Computed values

r²SCAN with HSE06's shift predicts that 80ZnO-14SiO₂-6SnO₂ glass (mol%) (remark: a learned potential made the glass) has a refractive index (633 nm) of 1.929.

r²SCAN with HSE06's shift gives 62Ga₂O₃-38Al₂O₃ glass (mol%) (remark: a learned potential made the glass) a refractive index (633 nm) of 1.812.

r²SCAN with HSE06's shift gives 75.7In₂O₃-19.8SnO₂-4.5Al₂O₃ glass (mol%) (remark: a learned potential made the glass) a refractive index (633 nm) of 2.110.

r²SCAN with HSE06's shift predicts that Si₁₄B₅₀N₃₀H₆ glass (density 2.748 g/cm³) (remark: a learned potential made the glass; this method failed a lab check: refractive index) has a refractive index (633 nm) of 2.850.